chalcopyrite lithium indium telluride, (110)-oriented surface, 6.9 Å thick film by HSE06@PBE → computed direct gap E_g,dir 2.384 eV; vs experiment: bulk LiInTe2 (tetragonal, I-42d): band gap = 1.5 eV (direct)